First-principles data

Zr2NiGe2 (C2/m) was studied in r2SCAN, where its imaginary part of the interband dielectric function averaged over 800–2500 nm equals 29.5, its average 700–1350 nm optical absorption per particle volume for a small spherical nanoparticle in water equals 5.0 μm² per μm³ and its average 400–700 nm optical absorption per particle volume for a small spherical nanoparticle in water equals 13.0 μm² per μm³. calcite-type aluminum orthoborate was studied in r²SCAN+rVV10, where its mass density equals 3.62 g/cm^3, its energy relative to competing phases equals -21 meV per atom and its E_coh per atom equals 6.73 eV/atom. TlIn3S5 (C2/m) was studied in r²SCAN+rVV10, where its net magnetization equals 0.0 μB/atom. HgCdO2 (C2/m) was studied in r²SCAN+rVV10, where its net magnetization equals 0.0 μB/atom. Within r²SCAN's bands fitted to HSE06's (with spin-orbit coupling), YSc2N3 (P-3m1) is found to have an Eg of the adopted band structure in HSE06 with spin-orbit interaction of 0.89 eV. MgCd2ZnSe4 (I-42m) (temperature: 600, bands: hse06, carriers: electrons, doping: 19) was studied in strained cells' stresses (r²SCAN+rVV10), where its longitudinal elastic constant cl (input to AMSET) equals 80 GPa. Within AMSET without the carriers' screening of phonons (r²SCAN's bands fitted to HSE06's, with spin-orbit coupling), KAgZrTe3 (P21/m) is found to have a relative contribution of polar optical phonons to electron scattering in the pure crystal at 600 K of 98 %, an n-type power factor anisotropy at 600 K (AMSET, best-axis peak over worst-axis value at the same doping) of 54.0, an n-type PF_max at 600 K (AMSET, best axis) of 11.0 μW/(cm K²), an electrical conductivity at an electron concentration of 10¹⁹ cm⁻³ and 600 K (AMSET) of 20 S/cm and a μn from AMSET at 600 K and 10¹⁹ electrons/cm³ of 13 cm² V⁻¹ s⁻¹. a (301)-oriented Rb2HgSnTe4 surface (I-42m) was studied in r2SCAN, where its surface energy per unit area equals 0.2 J/m². Rb2Bi2O5 (P4/mmm) was studied in r²SCAN+rVV10, where its formation energy per atom equals -1.3 eV/atom. Sc4SbTe3 (I4/mmm) was studied in r²SCAN+D4, where its intermediate-to-maximum principal plasma frequency ratio equals 1 and its solar absorptivity of a planar surface equals 57 %. Within r2SCAN, Gd2MgO4 (Pnma) is found to have a G of 57 GPa and a Young's modulus of 139 GPa. Within r²SCAN, with independent particles, Tb4GeSi3 (Pmm2) is found to have a k (film, λ = 365 nm) of 2.44 and a 365 nm refractive index (RI) of the film of 2.96.